Calculated properties

Within PBEsol ΔSCF on r2SCAN+rVV10 geometries, a Cl atom (bonded to Al of the surface) of reacted SiH2Cl2 (split into ClH2Si (on O) and Cl (on Al)) on bare amorphous Al2O3 substrate (coverage 0.90 per nm²) (remark: not checked against measurements; one small patch, and a learned potential made the glass; other products may be lower) is found to have a Cl 2p3/2 binding energy shift relative to Cl bonded to Si in gas-phase SiH2Cl2 of -2.10 eV.
CaTiO3 perovskite with combined Bi_Ca and K_Ca substitution (1 and 1 per 8 f.u.) (lowest arrangement found, stress-free, space group Pmm2) was studied in r2SCAN+rVV10 (remark: not checked against measurements; functionals give different space groups), where its ECN of Bi equals 6, its largest bismuth shift from the ideal position equals 0.48 Å, its average K bond length equals 2.769 Å, its smallest nearest-neighbor distance around K equals 2.570 Å, its ECN of K equals 11.4 and its largest potassium shift from the ideal position equals 0.11 Å.
Within transition-state theory on ωB97M-V//r2SCAN+rVV10, the reaction Ga(C2H5)3(g) → Ga(C2H5)2* + C2H5* (dissociative adsorption; Ga(C2H5)2 goes to the N atom and C2H5 to the In atom) at two bonded surface atoms (bare In and bare N) on clean InN (11-20) (1.40 nm² cell) (remark: r2SCAN+rVV10 missed its lab check on barriers) is found to have a base-10 logarithm of the rate constant (s⁻¹) at 400 °C, with the adsorbed state as the initial state of 10.9, a base-10 logarithm of the rate constant (s⁻¹) at 550 °C, with the adsorbed state as the initial state of 11.3 and a base-10 logarithm of the rate constant (s⁻¹) at 700 °C, with the adsorbed state as the initial state of 11.5.
Within r2SCAN + Landauer transport, Ni solute at the hcp Ru (21-31) twin boundary (substituting for Ru, 3.21 solute atoms per nm²) (remark: this method missed its lab check on pure metals' clean boundaries; may not be converged) is found to have a ΔRA relative to the clean boundary of 0.039 fΩ m², an area-specific resistance of 0.807 fΩ m², an average electron reflection coefficient of 55.0 % and an areal Landauer conductance of 0.6817 ×10¹⁵ S/m².
Within r2SCAN+rVV10//rev-vdW-DF2, the reaction NH3* → NH2* + H* on Mo(321) precovered with 1.8 acac per nm² (1.67 nm² cell, acac: acetylacetonate) (remark: the same calculation in rev-vdW-DF2 missed its lab check on clean surfaces' barriers; the layer has a lower arrangement that the search missed; any barrier to entering the layer is left out) is found to have a transition-state energy relative to the gas-phase reactant of -0.65 eV.
The Cd_Ta defect in LiNbO3-type lithium metatantalate was studied in DD-RSH-CAM (remark: this charge state isn't settled), where its nearest-neighbour Cd–O distance, charge state +3 equals 2.11 Å, its distance of the Cd atom from the lattice site, charge +3 equals 0.10 Å, its nearest-neighbour Cd–O distance, charge state +2 equals 2.11 Å, its distance of the Cd atom from the lattice site, charge +2 equals 0.08 Å, its nearest-neighbour Cd–O distance, charge state 0 equals 2.20 Å and its distance of the Cd atom from the lattice site, charge 0 equals 0.12 Å.
Within HSE06, the Na_Al defect in ordered In0.25Al0.75As (P-43m, #215) (an ordered alloy) (remark: not converged with the cell's size) is found to have a ZPL energy for electron capture by the -1 charge state of 1.32 eV, a Franck–Condon relaxation energy on electron trapping by the -1 charge state of 0.32 eV, a mean phonon energy ħω for electron capture at q = -1 of 26 meV, a HR factor S, lower limit (e⁻ capture, charge state -1) of 12.1, a classical electron capture barrier for charge state -1 of 0.78 eV and a peak photon energy emitted if electron capture by the -1 charge state is radiative of 1.00 eV.
Within r²SCAN, (Mg, Hf)-codoped w-AlN with Mg on 8.33% and Hf on 8.33% of cation sites ((0001) film at +3% biaxial strain, one quasi-random Al40Mg4Hf4N48 cell, uniform polarization reversal through the layered hexagonal structure) (remark: the same calculation in r2SCAN+rVV10 missed its lab check; real films switch at far lower fields) is found to have a homogeneous-switching coercive field from the path's steepest slope, forward of 16.6 MV/cm and a homogeneous-switching coercive field from the path's steepest slope, backward of 16.4 MV/cm.
F on N's site next to Mn on Ga's site in wurtzite GaN (P63mc) (net spin 4 μB at charge +2 and 5 μB at charge +1) was studied in HISS, where its mass-weighted structural difference ΔQ = (Σ mi ΔR_i²)^½ between charge states +2 and +1 equals 1.69 amu^½ Å and its max. atomic displacement, +2/+1 equals 0.17 Å.
gaseous MoCl2F4 was studied in ωB97X-D3(BJ), where its electric dipole magnitude equals 1.34 D.
the aqueous cleavage of the Ge-Si bond of GeH2F-SiH3 (a cluster model of SiGe) by HF (3 further explicit waters, etchant at 1 mol/L, direct path with no adduct) was studied in PBE0-D3(BJ)/SMD//B3LYP-D4 (remark: this method missed its lab check), where its free energy of the pre-reaction complex with respect to the isolated reactants at 25 °C equals 24.4 kJ mol⁻¹, its Gibbs free energy of the transition state (Ge–F formation, Ge–Si cleavage, 3 H transfers) relative to the separated reactants at 25 °C equals 157.1 kJ mol⁻¹ and its Gibbs free energy of the product complex relative to the separated reactants at 25 °C equals 12.8 kJ mol⁻¹.
Within HSE06, interstitial Ga near the interface of amorphous Al2O3 on amorphous InGaZn4O7 (0.2 Å into the amorphous Al2O3 from interface 1, bonded to 4 O at charge +3, bonded to 3 O + 2 Zn at charge +1) (remark: one site in one model) is found to have a net spin moment, q = +2 of 1 μ_B, a closest-neighbor bond length of the Ga atom, to O, charge state +2 of 1.853 Å, a net atomic charge on the Ga atom from IAO population analysis, charge state +2 of 0.60 e and a largest atomic Hirshfeld spin population, on Ga, charge state +2 of 0.30 μ_B.
Within LDA on r2SCAN+rVV10 geometries, a slab model of the tetragonal HfO2 (001) surface (P42/nmc, free-standing, 6 cation layers) (indexed on a 3.6 × 3.6 × 5.2 Å cell, with 1 × (O replaced by NH) on each face per 25 Å² cell) (remark: not checked against measurements; the bare film is only metastable; it may have no barrier to the lower form; only metastable) is found to have an energy of reaction of the bare film with NH3 to release H2O, per O replaced by NH (exothermic if negative) of 0.894 eV.
Within HISS, interstitial H near the interface of HfO2/SiO2 on Si0.5Ge0.5(001) strained to Si (0.6 Å into the amorphous SiO2 from interface 1, the upper (001) face of Si0.5Ge0.5 against SiO2, bonded to 1 Ge + 1 Si at charge +1, bonded to 1 Si at charge -1, Fermi level at the VBM of Si0.5Ge0.5, against H2 molecules) (remark: one site in one model; its rebonding leaves an atom further out short of a bond; not checked against measurements) is found to have a defect formation energy in charge state 0 of 1.17 eV and a defect formation energy in charge state -1 of 1.78 eV.
The band of the Ge-H stretch of GeH2 bonded to Ge (the lower in wavenumber of 2 such; one mode per cell) at the reacting site after the step Ge2H6(g) → Ge2H5* + H* (at the two atoms of one dimer (bare Si and bare Ge)) on clean, 2×1-reconstructed (001) face of silicon (2.4 nm² cell) was studied in GGA-PBEsol (remark: the product may have lower forms), where its band position (harmonic approximation) equals 1946 cm⁻¹.
Hf_Ga–V_O in monoclinic gallium sesquioxide (on the Ga site with 6 O neighbours at a mean 2.00 Å and the O site with 4 Ga neighbours at a mean 2.01 Å, net spin 1 μB at charge +2 and 0 μB at charge +1, in a metastable form at charge +2 and +1) was studied in HISS (remark: one charge is never the lowest (negative U); the pair isn't bound at some charges; such values missed their lab check), where its relaxation energy in charge state +2, from the equilibrium geometry of charge state +1 equals 1.35 eV, its Huang-Rhys parameter for charge state +2, from the relaxed geometry of charge state +1 equals 49, its effective vibrational quantum ħΩ at charge +2 along the generalized coordinate Q between charge states +2 and +1 equals 23 meV, its relaxation energy in charge state +1, from the equilibrium geometry of charge state +2 equals 1.37 eV, its Huang-Rhys parameter for charge state +1, from the relaxed geometry of charge state +2 equals 43 and its effective vibrational quantum ħΩ at charge +1 along the generalized coordinate Q between charge states +2 and +1 equals 27 meV.
Within r²SCAN, a Ga atom (bonded to 5 O; to 4 O without the defect; 3.01 Å from the defect) at an O vacancy holding two H (charge 0; as two H on metals; the missing O was bonded to 3 Ga; nearest metals Ga at 1.9 Å, Ga at 2.3 Å, Ga at 2.7 Å, Ga at 3.0 Å and Ga at 3.3 Å) in amorphous InGaO_x (In/Ga = 1/2) (remark: not checked against measurements; a learned potential made the glass; includes a lasting rearrangement of the glass; with the core hole its sign may differ) is found to have a Ga 1s binding energy shift without final-state effects, relative to the Ga average in the defect-free film of -0.01 eV and an initial-state contribution to the Ga 1s binding energy shift, referenced to the same atom with no defect present of -0.15 eV.
Within r2SCAN+rVV10 on rescaled r2SCAN geometries, the bound vacancy–phosphorus pair in platinum (Pt) (Fm-3m, #225) (remark: not checked against measurements; run without spin, though r2SCAN would give the crystal moments) is found to have a base-10 logarithm of the number of vacancies per host atom needed to bind half of the phosphorus atoms at 100 °C of -19.7, a base-10 logarithm of the number of vacancies per host atom needed to bind half of the phosphorus atoms at 400 °C of -11.7 and a base-10 logarithm of the number of vacancies per host atom needed to bind half of the phosphorus atoms at 800 °C of -8.0.
Within transition-state theory on RPBE with r2SCAN+rVV10's prefactor, Al adatom on Al(111), 1.5% biaxial compression (remark: not checked against measurements; only a scale, as the barrier is under 3 kT) is found to have a jump rate per path along the easiest diffusion direction at 25 °C of 1.1e+12 s⁻¹, a jump rate per path along the easiest diffusion direction at 100 °C of 1.4e+12 s⁻¹, a jump rate per path along the easiest diffusion direction at 250 °C of 1.8e+12 s⁻¹ and a jump rate per path along the easiest diffusion direction at 400 °C of 2e+12 s⁻¹.
The solute element Co at the (111)-oriented free surface of copper (Cu) (Fm-3m, #225) (unreconstructed, with the B step (close-packed, with a triangular microfacet), on the vicinal (332) surface with terraces 11.7 Å wide, one Co per 7.6 Å of step, with Co attached to the step as an adatom) was studied in GGA-PBEsol, where its height relative to the unrelaxed step edge equals -0.24 Å, its in-plane offset Δx from the unrelaxed step edge in the step-down direction equals 2.02 Å and its shortest cobalt-copper distance equals 2.32 Å.
a free-standing (111) film of 5 cation layers cut from cubic (Fm-3m) ZrO2 (with 2 × (O replaced by 2 F) on each face per 45 Å² cell) was studied in r2SCAN+rVV10 (remark: not checked against measurements; the film left that phase as it relaxed, and what it became depends on the search; the k-mesh can miss a band edge), where its E_vac − E_VBM averaged over both surfaces equals 9.27 eV, its E_vac − E_CBM averaged over both faces equals 4.46 eV and its computed bandgap energy (counting any surface states) equals 4.81 eV.
The reaction Si-O + HBr → Si-Br + H-O of one molecule with one Si-O bond in amorphous HfSiO4 (at one 1.61 Å bond picked for a low transition state, with the attacked Si bonded to 4 O, and the leaving O to 1 Si and 1 Hf at an angle of 109° to the bond) was studied in rev-vdW-DF2 on r2SCAN+rVV10 geometries (remark: barely checked against measurements; a learned potential made the glass; other bonds change too; probably about 0.2 eV too low, to judge by coupled cluster on molecules; the search is unsure in glasses with a metal; the attacked bond doesn't fully break; a higher saddle may lie on the way), where its TS energy (relative to the isolated molecule and bare glass) equals 0.44 eV.
The removal of one surface atom as InF3(g) on (111) surface of cubic bixbyite In2O3, initially clean, after substitution of 2 F for each of 5.1 O atoms per nm² (1.78 nm² cell) was studied in r2SCAN+rVV10 (remark: not checked against measurements; a rebuilt layer, which a real surface needn't reach; an upper bound), where its removal energy at the easiest site found, with any ligands taken from the surface equals 5.11 eV.
the reaction of the HF2⁻ anion with Sn(OH)3–OSn(OH)3 (model compound for SnO2) that cleaves the Sn–O linkage in water (4 further explicit waters, etchant at 1 mol/L, a path on which the metal first binds the new group) was studied in r2SCAN-D4/SMD//B3LYP-D4 (remark: this method missed its lab check; the metal has fewer neighbors than in many solids, so may react far more easily than its film; the metal may hold too few waters; ωB97M-V's barriers on metals are below measured ones; forms with a further bridge, which can be much lower, were left out), where its ΔG‡(25 °C, largest rise from reactants or any earlier minimum) equals 55.1 kJ mol⁻¹ and its log10 of the reaction rate per bond in 1/s from the Eyring equation at 25 °C with 1 M etchant equals 3.1.